We ran DFT (r2SCAN) on a (100) slab of Al2PtFe [P4/mmm, tetragonal] and found that its specific surface energy is 1.78 J/m².
We ran r²SCAN, from the Fermi surface on AlW3 [Pm-3n, cubic] and found that its ⟨ω_p⟩ is 4.64 eV.
When Hf4GaSnC2 [P-6m2] (spin-orbit: if heavy) is calculated with the Boltzmann equation for a metal (r²SCAN, scaled by Ziman's formula, with PBEsol's spin-orbit correction), the ρ_ph(77 K) from Ziman's formula (r2SCAN, with any SOC correction) is 3.00 μΩ·cm.
When Si7N9 [P21/m, monoclinic] is calculated with DFT (r2SCAN), the magnetic moment is 0.00 μB/atom.
We ran the Boltzmann equation for a metal (on r²SCAN's electron-phonon coupling, with PBEsol's spin-orbit correction) on Zr4B2BiS [P-6m2, hexagonal] (spin-orbit: if heavy) and found that its phonon-limited electrical resistivity at room temperature is 34.77 μΩ·cm, its r2SCAN electron-phonon resistivity at room temperature in the lowest-resistivity direction, including any SOC correction is 25.72 μΩ·cm, its r2SCAN electrical resistivity anisotropy ratio (max/min, including any SOC correction) is 4.57, its electron mean free path λ at room temperature (r2SCAN, with any SOC correction) is 6.8 nm, its Drude momentum relaxation time of electrons at room temperature in r2SCAN, with any spin-orbit coupling correction included is 14.6 fs and its 300 K resistivity of 8-nm-wide square nanowires from r2SCAN, corrected for spin-orbit interaction where applicable is 40.7 μΩ·cm.
We ran DFT (r2SCAN) on Cd4SeS3 [Pmn21, orthorhombic] and found that its phonon thermal conductivity κ_ph in the direction where it is highest, from the Boltzmann equation with r2SCAN at room temperature is 8.37 W/(m·K) and its proportion of κ_lat remaining with grain-boundary scattering in 50 nm grains at room temperature (r²SCAN meta-GGA) is 29 %.
When a (10-14) slab of ScInB2O6 [R-3, rhombohedral] is calculated with DFT (r2SCAN), the specific surface energy is 0.94 J/m².
We ran DFT (r2SCAN) on CePd3Se4 [Pm-3n] (remark: the magnetic order is undecided) and found that its magnetic moment is 0.11 μB/atom.